{"formula": "CdI2-type iron(II) bromide", "case": "freestanding sheet, layer count 1", "xc": "rev-vdW-DF2", "work function [eV]": 5.4}
{"formula": "(111) tellurium surface", "sg": "Pm-3m", "case": "14.5 Å slab", "expt.": "Te (P3121): work function 4.7 eV (contact potential)", "xc": "DFT (PBEsol)", "work function [eV]": 4.7}
{"formula": "(100) Ni2CeGe2 surface", "sg": "I4/mmm", "case": "8.2 Å slab", "xc": "DFT (PBEsol)", "work function [eV]": 4.0}
{"formula": "TaGa3", "case": "(100) film, about 10 Å thick", "xc": "DFT (PBE)", "work function [eV]": 4.4}
{"formula": "tungsten", "case": "film with its surfaces parallel to the (111) planes, thickness ~7 Å, Ta replacing the outermost W atoms", "xc": "revPBE", "work function [eV]": 3.5}
{"formula": "NbSSe", "sg": "P63mc", "case": "sheet, 2 layers", "xc": "rev-vdW-DF2", "remark": "doubtful", "work function [eV]": 6.1}
{"formula": "(11-20) Al3CuCo surface", "sg": "P3m1", "case": "4.0 Å slab", "xc": "optB86b-vdW", "work function [eV]": 4.6}
{"formula": "(010) ordered Co2Hf0.5Zr0.5Si2 surface", "sg": "C2/m", "case": "3.7 Å slab", "xc": "DFT (PBEsol)", "work function [eV]": 4.7}
{"formula": "ZrTa2C3", "sg": "I4/mmm", "case": "(001) surface, 20.3 Å film", "xc": "DFT (PBEsol)", "work function [eV]": 3.7}
{"formula": "(100) ordered GaP0.4As0.4Sb0.2 surface", "sg": "I-4m2", "case": "6.0 Å slab", "xc": "DFT (PBEsol)", "work function [eV]": 4.7}
{"formula": "indium(III) telluride", "sg": "R-3m", "case": "freestanding sheet, 3 ML", "xc": "PBEsol+D3(BJ)", "work function [eV]": 5.3}
{"formula": "(110) NbTiSi4 surface", "sg": "F222", "case": "8.3 Å slab", "xc": "DFT (PBE)", "work function [eV]": 4.3}
{"formula": "CoCu", "sg": "C2/m", "case": "(100) surface, 16.4 Å film", "xc": "DFT (PBE)", "work function [eV]": 4.8}
{"formula": "(100) AlMn2As surface", "sg": "P21", "case": "4.7 Å slab", "xc": "DFT (PBE)", "work function [eV]": 4.3}
{"formula": "(11-20) RuMo surface", "sg": "P-6m2", "case": "5.5 Å slab", "xc": "optB88-vdW", "work function [eV]": 4.4}
{"formula": "tantalum disulfide", "case": "neutral S on the Ta site (S_Ta) in a sheet, 36 atoms/cell", "xc": "WC", "work function [eV]": 5.9}